DFT results

HSE06 on r2SCAN+rVV10 geometries predicts that a freestanding HfO₂ membrane with (112) faces and 8 cation layers, derived from the tetragonal P42/nmc polymorph (hkl for a 3.6 × 3.6 × 5.2 Å cell, ε_biax = -1.5%, bare) (remark: not checked against measurements; it may have no barrier to the lower form; only metastable; the k-mesh can miss a band edge) has an ionisation energy I (mean of top and bottom faces) of 6.90 eV, an E_ea averaged over the two sides of 1.85 eV and a computed band gap E_g (counting any surface states) of 5.05 eV.